formula  symmetry  case  functional  result
PrRh2Hg2Tl5  Amm2  -  r2SCAN+rVV10  enthalpy of formation -0.13 eV/atom
NaPd3H2  P4/mmm  -  r²SCAN  volume per atom 11.3 Å³/atom
Ba2BiSb2  Immm  pair: Bi Sb  PET-MAD, in a cluster expansion on structures that the potential relaxed and DFT didn't  disordering temperature from a cluster expansion fitted to a machine-learning potential 917 K; antisite fraction at 1000 K from an MLIP-based cluster expansion 29.7 %; chemical ordering energy from a cluster expansion fitted to a machine-learning potential 30 meV/atom
La3N2  Immm  -  r²SCAN  enthalpy of formation -1.17 eV/atom
double perovskite Ba2LuTaO6  -  -  HSE06  volume per atom 14.7 Å³/atom
Ta6NbGe  I212121  -  r²SCAN  volume per atom 17.6 Å³/atom
TiMoB4  P6/mmm  -  PBEsol  density 6.12 g cm⁻³; total DOS at the Fermi energy 0.37 per eV per atom
Na2LuInO4  R-3m  -  r2SCAN+rVV10  density 6.61 g cm⁻³; cohesive energy of the solid 5.13 eV/atom
CaN8  Im-3m  -  r²SCAN  highest zone-centre vibrational wavenumber excluding the longitudinal-optical (LO) shift 2230 cm-1; frequency of the lowest-lying optical mode 83 cm-1; RMS phonon frequency 825 cm-1
Ge2S3  P-31m  -  r2SCAN+rVV10  density 3.29 g cm⁻³; decomposition energy ΔE_d (compound minus competing phases) 13 meV/atom; cohesive energy of the solid 3.82 eV/atom
NbNiP8  P-31c  -  PBEsol  density 4.47 g cm⁻³; total DOS at the Fermi energy 0.42 per eV per atom
ZnBe3I4Br4  C2  -  r2SCAN+rVV10  calculated smallest direct gap 4.14 eV